Computed values

crystal; space group; case; method; remark; result
Li2BaSrSb2; P-3m1; -; PBEsol; without LO-TO splitting; highest Γ-point phonon frequency 351 1/cm
ZnIn3PTe2Se2; P1; -; r2SCAN+rVV10+SOC; -; m_e* 0.12 m_e
hexagonal MoP; -; +3.6% shear, axes [11-20] and [0001]; r2SCAN; -; "mean nearest-neighbor separation 2.417 Å; d_min(Mo–first shell) 2.417 Å; maximum first-shell Mo–neighbour separation r_max 2.492 Å"
SrAuGe3; I4mm; -; PBEsol; -; formation energy -0.47 eV/atom
Cu6AuAl; P-6m2; -; HSE06; doubtful; density of states within about 0.2 eV of the Fermi energy 0.170 states/eV per atom
Sr2Ge4Te5S; C2/m; -; r2SCAN+rVV10; doubtful: it includes the strain energy of another functional's geometry; formation energy -0.64 eV/atom
AuCd-type MoIr; -; uniaxial strain ∥ [001]: -3%; PBEsol; without LO-TO splitting; highest Γ-point phonon frequency 249 1/cm
AlGe; Cm; -; optPBE-vdW; -; theoretical E_g 0.00 eV
AlNi3Pt4; I4/mmm; -; HSEsol; doubtful: the cell and its end members may not have kept one structure; mixing enthalpy with respect to P4/mmm NiPt and P4/mmm AlPt -85.61 meV per atom
TaWCN; Pmn21; -; r2SCAN; -; density of states within about 0.2 eV of the Fermi energy 0.236 states/eV per atom
InAl4P5; R3m; biaxially strained by +1% in the (0001) plane; r2SCAN; without LO-TO splitting; highest Γ-point phonon frequency 473 1/cm
La2NiPd3As4; C222; -; MS-PBEl; doubtful: it includes the strain energy of another functional's geometry; mixing enthalpy with respect to I4/mmm LaNi2As2 and I4/mmm LaPd2As2 13.03 meV per atom
MgTiPdIn; F-43m; -; rSCAN; -; "density of states within about 0.2 eV of the Fermi energy 0.511 states/eV per atom; Fermi-surface average of v_F 4.022 10⁵ m/s"
Cs2PdH6; Fm-3m; -; PBEsol; doubtful; direction-averaged hole mass m_h (harmonic mean) 1.780 m_e
In5BiS2Se2Te5; Cm; -; r2SCAN+D3(BJ); -; formation energy -0.49 eV/atom
Si2Ge3C; Imm2; biaxially strained by -0.5% in the (001) plane; r2SCAN; -; "cell parameter a 3.663 Å; lattice constant b 11.06 Å; unit-cell edge length c 5.259 Å; D_calc 4.459 g/cm³; mean nearest-neighbor separation 2.137 Å; d_min(Ge–first shell) 1.997 Å"
Cu2Ge4SbAs5; Cm; -; r2SCAN; -; formation energy -0.02 eV/atom
MgB2C2; Pnnm; -; HLE17; -; theoretical E_g 2.09 eV
Mg3ZnZr4Rh4; I4mm; -; LDA; doubtful: it includes the strain energy of another functional's geometry; mixing enthalpy with respect to P4/nmm MgZrRh and P4/nmm ZnZrRh -0.681 meV per atom
CuBr3; C2/m; -; LDA; -; density of states within about 0.2 eV of the Fermi energy 1.330 states/eV per atom
Al3BN2As2; Cm; -; optB88-vdW; -; density of states within about 0.2 eV of the Fermi energy 0.037 states/eV per atom
ZrTiHfN3; Imm2; -; MACE-MPA-0 (machine-learned potential); -; "Voigt–Reuss–Hill shear modulus 129.3 GPa; E_Hill 332.5 GPa; polycrystalline Poisson's ratio ν (Hill average) 0.285; polycrystalline P-wave velocity 6.984 km/s; transverse acoustic velocity v_T in polycrystalline form 3.827 km/s; elastic Debye temperature θ_D 566.6 K"
NiO2F2; P-1; uniaxial strain ∥ [010]: +1.2%; rVV10; -; "E_strain 0.369 meV per atom; σ_uniaxial (tensile > 0) 0.836 GPa"
Hf2Pt2GaSb; I-42d; -; PBEsol; -; "direction-averaged hole mass m_h (harmonic mean) 0.430 m_e; Voigt–Reuss–Hill shear modulus 64.97 GPa; E_Hill 170.8 GPa; second-order elastic constant C11 221.3 GPa; second-order elastic constant C12 121.0 GPa"